First-principles data

DFT (PBE) run on ZrSnS₃Te in P2, superlattice period 2 + 2 finished: energy of formation = -0.67 eV per atom
DFT (PBE) run on NiFe₂Co in P6̄m2 finished: energy of formation = 0.06 eV per atom
rev-vdW-DF2 run on Sn2Ge2SSeTe2 in Pm, 2 + 2 superlattice finished: energy of formation = -0.26 eV per atom
DFT-LDA run on D0a MoNi₃ finished: energy of formation = -0.16 eV per atom